Calculations on a (010) slab of RuCoNi intermetallic in No. 25 (5.3 Å thick film) with DFT (PBEsol) yield a total magnetic moment per atom of 0.52 Bohr magnetons per atom.
With WC, we obtain for ScCoPtGa intermetallic in No. 216 a total magnetic moment per atom of 0.24 Bohr magnetons per atom.